| crystal | space group | system | theory | remark | result |
|---|---|---|---|---|---|
| orthorhombic silicon(IV) sulfide | - | vanadium atom occupying a Si lattice site, 1/12 substitution | rVV10 | - | total spin magnetic moment of the cell 1 μ_B; maximum spin magnetic moment on a single atom 0.887 μ_B |
| Ba4N2FBr | R-3m | O substituting for N, 1 in 8 | r²SCAN | doubtful | total spin magnetic moment of the cell 0.000 μ_B; maximum spin magnetic moment on a single atom 0.000 μ_B |
| Hg4Zn2Se3Te3 | Pm | As substituting for Te (next to 4 Hg), 1 in 6 | r²SCAN | doubtful: the moment doesn't fit the electron count, so bands are partly filled on this k-mesh | total spin magnetic moment of the cell 0.629 μ_B; maximum spin magnetic moment on a single atom 0.130 μ_B |
| AgFeZr<sub>2</sub>F<sub>11</sub> | C2/m | Ta<sub>Zr</sub> center, 1/4 substitution | r²SCAN | - | total spin magnetic moment of the cell 9 μ_B; maximum spin magnetic moment on a single atom 3.561 μ_B |
| tellurium(VI) oxide | P6<sub>3</sub>22 | Ta<sub>Te</sub> center, 1/12 substitution | DFT-LDA | doubtful | total spin magnetic moment of the cell 0.004 μ_B; maximum spin magnetic moment on a single atom 0.000 μ_B |
| zinc telluride | P6<sub>4</sub>22 | Re<sub>Zn</sub> center, 1/12 substitution | BEEF-vdW | - | total spin magnetic moment of the cell 1 μ_B; maximum spin magnetic moment on a single atom 0.781 μ_B |
| InCoTiSe<sub>3</sub> | P2<sub>1</sub>/m | neutral V<sub>In</sub> center, 36 atoms per supercell | HISS | - | total spin magnetic moment of the cell 11.46 μ_B; maximum spin magnetic moment on a single atom 1.931 μ_B |
| CdGa<sub>5</sub>Al<sub>5</sub>O<sub>16</sub> | Cm | Zn<sub>Ga</sub> center (site 3 of 4), 1/5 substitution | GGA-PBEsol | - | total spin magnetic moment of the cell 0.997 μ_B; maximum spin magnetic moment on a single atom 0.175 μ_B |
| In<sub>3</sub>PAs<sub>2</sub> | P6<sub>3</sub>mc | neutral V<sub>As</sub> center (site 1 of 2), 36 atoms per supercell | r²SCAN | doubtful | total spin magnetic moment of the cell 0.333 μ_B; maximum spin magnetic moment on a single atom 0.039 μ_B |
| K<sub>2</sub>Cu<sub>3</sub>Ge<sub>5</sub>O<sub>14</sub> | P-1 | neutral V<sub>O</sub> center (site 6 of 7), 48 atoms per supercell | AM05 | doubtful: the moment doesn't fit the electron count, so bands are partly filled on this k-mesh | total spin magnetic moment of the cell 2.776 μ_B; maximum spin magnetic moment on a single atom 0.524 μ_B |
| Zn<sub>3</sub>Mo<sub>2</sub>O<sub>9</sub> | P2<sub>1</sub>/m | Ge<sub>Mo</sub> center (site 2 of 2), 1/4 substitution | DFT-LDA | - | total spin magnetic moment of the cell 1.962 μ_B; maximum spin magnetic moment on a single atom 0.556 μ_B |
| TiMnTe<sub>4</sub> | P-3m1 | Nb<sub>Ti</sub> center, 1/4 substitution | r²SCAN | doubtful | total spin magnetic moment of the cell 12.46 μ_B |
| A-site-ordered spinel CuGaCr<sub>4</sub>S<sub>8</sub> | - | neutral Cr<sub>i</sub> center, 28 atoms per supercell | r2SCAN+rVV10 | not the ground state; doubtful: the moment doesn't fit the electron count, so bands are partly filled on this k-mesh | total spin magnetic moment of the cell 28.61 μ_B; maximum spin magnetic moment on a single atom 3.563 μ_B |
| ordered Sn<sub>0.25</sub>Ge<sub>0.125</sub>Si<sub>0.625</sub> | P3m1 | Sb<sub>Ge</sub> center (site 2 of 2), 1/6 substitution | HSE | doubtful | total spin magnetic moment of the cell 0.500 μ_B; maximum spin magnetic moment on a single atom 0.028 μ_B |
| post-perovskite magnesium metagermanate | Cmcm | In<sub>Ge</sub> center, doped with 16.7% indium | GGA-PBEsol | - | total spin magnetic moment of the cell 1 μ_B; maximum spin magnetic moment on a single atom 0.153 μ_B |
| Na<sub>2</sub>H<sub>4</sub>AlO<sub>4</sub>Cl | P4/nmm | neutral Cl<sub>i</sub> center, 48 atoms per supercell | DFT-LDA | - | total spin magnetic moment of the cell 1 μ_B; maximum spin magnetic moment on a single atom 0.430 μ_B |